{"formula": "KNaRuCl6", "sg": "P-31c", "xc": "r2SCAN+rVV10", "mn* parallel to the (001) plane [m_e]": 27, "effective mass of electrons along the crystallographic c axis [m_e]": 38}
{"formula": "ZnInGaSe2S2", "sg": "C2", "xc": "DFT (r2SCAN)", "electron mass 5° off the ab-plane normal [m_e]": 0.19, "electron effective mass in a direction tilted 5 degrees from the a axis [m_e]": 0.20, "me*[010] [m_e]": 0.25}
{"formula": "RbTlPbBr6", "sg": "P312", "xc": "r2SCAN+rVV10", "mn* parallel to the (001) plane [m_e]": 1.2, "effective mass of electrons along the crystallographic c axis [m_e]": 0.82}
{"formula": "BaAg2SiTe2Se2", "sg": "Fmm2", "xc": "r2SCAN+rVV10", "electron mass parallel to the a-axis [m_e]": 0.16, "me*[010] [m_e]": 0.19, "effective mass of electrons along the crystallographic c axis [m_e]": 0.33}
{"formula": "LuHCl2", "sg": "P6_3/mmc", "xc": "r2SCAN+rVV10", "mn* parallel to the (001) plane [m_e]": 0.87, "effective mass of electrons along the crystallographic c axis [m_e]": 2.2}
{"formula": "KMgInAs2", "sg": "C2/m", "xc": "r2SCAN+rVV10", "me*[010] [m_e]": 0.096, "me* (6° from [101]) [m_e]": 0.21, "me* (15° from [10−1]) [m_e]": 0.28}
{"formula": "RbKAgF6", "sg": "Cm", "xc": "DFT (r2SCAN)", "me*[010] [m_e]": 2.2, "electron mass parallel to the a-axis [m_e]": 8.4}
{"formula": "KLaVS4", "sg": "P-1", "xc": "r2SCAN+rVV10", "me* (20° from [110]) [m_e]": 2.4, "me* (24° from [1−10]) [m_e]": 3.9, "electron mass 13° off the ab-plane normal [m_e]": 9.7}
{"formula": "C9H13ClN2O6", "sg": "P2_1", "xc": "r2SCAN+rVV10", "me*[010] [m_e]": 2.7}
{"formula": "Cs4(SH)2Se", "sg": "I4/mmm", "xc": "r2SCAN+rVV10", "mn* parallel to the (001) plane [m_e]": 0.53, "effective mass of electrons along the crystallographic c axis [m_e]": 0.52}
{"formula": "K4PtO4", "sg": "C2/m", "xc": "DFT (r2SCAN)", "electron mass 25° off the ab-plane normal [m_e]": 17}
{"formula": "La3NbO7", "sg": "Cmcm", "xc": "DFT (r2SCAN)", "effective mass of electrons along the crystallographic c axis [m_e]": 0.76, "electron mass parallel to the a-axis [m_e]": 7.0, "me*[010] [m_e]": 13}
{"formula": "C18H28MnN6O2S2", "sg": "P-1", "xc": "r2SCAN+rVV10", "me* at 16° from the (010) plane normal [m_e]": 2.7, "electron effective mass at 15° from the c axis [m_e]": 6.0, "mn* at 9° to the bc-plane normal [m_e]": 29}
{"formula": "C13H15FO2", "sg": "P-1", "xc": "r2SCAN+rVV10", "effective electron mass along a direction 6° from [010] [m_e]": 7.0, "mn* at 17° to the bc-plane normal [m_e]": 14, "me* (21° from [10−1]) [m_e]": 21}
{"formula": "TlBiMn2O6", "sg": "R3", "xc": "r2SCAN+U", "mn* parallel to the (001) plane [m_e]": 0.91, "effective mass of electrons along the crystallographic c axis [m_e]": 1.2}
{"formula": "manganese trifluoride (MnF3)", "sg": "Pbam", "xc": "r2SCAN+U", "effective mass of electrons along the crystallographic c axis [m_e]": 0.43, "me*[010] [m_e]": 1.8, "electron mass parallel to the a-axis [m_e]": 1.9}
{"formula": "Ca2RhF8", "sg": "C2/m", "xc": "DFT (r2SCAN)", "me* (5° from [10−1]) [m_e]": 8.8, "electron mass 26° off the ab-plane normal [m_e]": 11, "me*[010] [m_e]": 15}
{"formula": "LiPbMnO4", "sg": "Imma", "xc": "r2SCAN+U", "me*[010] [m_e]": 0.35, "electron mass parallel to the a-axis [m_e]": 0.41, "effective mass of electrons along the crystallographic c axis [m_e]": 0.52}
{"formula": "Ba4NiTa10O30", "sg": "C2", "xc": "r2SCAN+U", "effective mass of electrons along the crystallographic c axis [m_e]": 0.46, "electron effective mass perpendicular to the bc plane [m_e]": 0.55}
{"formula": "RbLiNpSe3", "sg": "P2_1/m", "xc": "r2SCAN+rVV10", "[101]-direction electron mass [m_e]": 12, "me*[010] [m_e]": 19}
{"formula": "Tl3CeSb2Se6", "sg": "C2/m", "xc": "r2SCAN+rVV10", "me* (7° from [10−1]) [m_e]": 0.13, "me*[010] [m_e]": 0.34, "me* (11° from [101]) [m_e]": 0.36}
{"formula": "Ba4MnN4", "sg": "P-1", "xc": "DFT (r2SCAN)", "me* (2° from [011]) [m_e]": 0.40, "mn* at 2° to the bc-plane normal [m_e]": 1.9, "me* (17° from [01−1]) [m_e]": 4.4}
{"formula": "NiCo(PO4)2", "sg": "P2_1/m", "xc": "r2SCAN+U", "me*[010] [m_e]": 0.79, "me* (24° from [101]) [m_e]": 8.9}
{"formula": "Li2CuPuCl8", "sg": "P-1", "xc": "r2SCAN+rVV10", "me*[010] [m_e]": 30}